Ba7Cl2F12 (P-6)
functional: r2SCAN
average on-site force constant of Ba: 113 N/m
average on-site force constant of Cl: 41 N/m
average on-site force constant of F: 57 N/m